Calculated properties

Formula	Space group	Case	Theory	Remark	Surface energy [J/m2]	expt.
Co4HfZrSi4	C2/m	(010) surface, 7.4 Å film	r²SCAN	-	2.83	-
(110)-oriented TiVSi4 surface	F222	8.1 Å slab	GGA-PBE	doubtful: it includes the strain energy of another functional's geometry	2.32	-
(11-20)-oriented HfSiC2 surface	R3m	9.9 Å slab	PET-MAD-S 1.6 (machine-learned potential)	-	1.52	-
Ti3Mo4	C2/m	(110) surface, 12.7 Å film	GGA-PBE	-	2.57	-
(10-10)-oriented Mg6S3Te2Se surface	P31m	6.4 Å slab	CHGNet 0.3.0 (machine-learned potential)	-	0.31	-
(110)-oriented CoNiSi2 surface	P4/mmm	9.8 Å slab	GGA-PBEsol	-	1.02	-
(001)-oriented B1 barium selenide surface	-	13.1 Å slab	PET-OMat-S (machine-learned potential)	-	0.29	-
(100)-oriented Si2CGe surface	Pmn2_1	3.4 Å slab	GGA-PBEsol	doubtful: it includes the strain energy of another functional's geometry	1.05	-
Pb2ZrTiO6 (PZT 50/50)	Amm2	(010) facet, 4.0 Å slab	MACE-MPA-0+D3(BJ) (machine-learned potential)	-	1.20	-
(11-20)-oriented WSiC2 surface	P3m1	4.7 Å slab	GGA-PBEsol	doubtful: it includes the strain energy of another functional's geometry	2.22	-
Zn3S2Se	Imm2	(010) surface, 11.6 Å film	Stillinger-Weber (force field)	-	1.14	-
(001)-oriented MgPb surface	C2/m	10.7 Å slab	r2SCAN+rVV10	doubtful: it includes the strain energy of another functional's geometry	0.50	-
Ti (titanium)	P6/mmm	(0001) facet, 7.5 Å slab	MACE-MPA-0 (machine-learned potential)	-	2.37	Ti (phase not stated): mean surface energy = 1.7 J/m² (high temperature, printed temperature unit doubtful)
(001)-oriented MnP-type palladium monosilicide surface	-	12.2 Å slab	GGA-PBEsol	-	1.81	-
(100)-oriented Mo2Re surface	Fmmm	4.7 Å slab	GGA-PBEsol	-	3.75	-
Pt2GeSi	Pmn21	(100) surface, 3.7 Å film	PET-OMAD-S (machine-learned potential)	-	1.16	-
Zn2SeTe	P3m1	(11-20) surface, 8.4 Å film	GGA-PBE	-	0.18	-
(11-20)-oriented ZnSnAsSb surface	R3m	10.6 Å slab	PW91	doubtful: it includes the strain energy of another functional's geometry	0.47	-
(010)-oriented YSc3InN5 surface	Imm2	4.6 Å slab	MACE-MPA-0 (machine-learned potential)	-	0.97	-
(11-20)-oriented Mg2Cd2HgS5 surface	R3m	8.2 Å slab	PBE+D3	doubtful: it includes the strain energy of another functional's geometry	0.66	-
(11-20)-oriented CoPd surface	P-6m2	9.3 Å slab	MEAM (force field)	-	2.05	-
(100)-oriented ordered W0.2Mo0.8 surface	C2/m	19.4 Å slab	MACE-MPA-0 (machine-learned potential)	-	3.15	-
(001)-oriented PtSn4 surface	Ccce	6.4 Å slab	GGA-PBEsol	-	0.76	-
(11-20)-oriented PdCoOSe surface	R3m	4.8 Å slab	GGA-PBE	-	0.57	-
(11-20)-oriented ordered In0.5Ga0.5As surface	P3m1	8.3 Å slab	PET-OMat-S (machine-learned potential)	-	0.39	-
alpha-PbO2-type SnO2	Pbcn	(100) surface, 7.1 Å film	r²SCAN	-	1.92	-
(001)-oriented Ta3GeSi5 surface	C2	13.2 Å slab	PET-MAD-S 1.6 (machine-learned potential)	-	2.30	-
Li2TaNbO6	Amm2	(010) surface, 6.6 Å film	GGA-PBE	doubtful: it includes the strain energy of another functional's geometry	0.10	-
(110)-oriented Li3PS2Se2 surface	Fmm2	14.4 Å slab	GGA-PBE	-	0.30	-
CrTaO4 (chromium tantalate)	Cmmm	(100) facet, 9.8 Å slab	PET-OMat-S (machine-learned potential)	-	2.00	-
(11-20)-oriented ZnSiPAs surface	R3m	7.8 Å slab	GGA-PBE	-	0.45	-
(0001)-oriented 4H-copper surface	-	4.1 Å slab	LDA (VWN)	doubtful: it includes the strain energy of another functional's geometry	1.80	Cu (Fm-3m): mean surface energy = 1.7 J/m² (solid-vapor)